First-principles data

Crystal & Symmetry & Method & Mean density of states in a window of roughly ±0.4 eV centred on EF [states/eV per atom] \\
\hline
monoclinic AsGaHgTe & Cm & optB88-vdW & 0.099 \\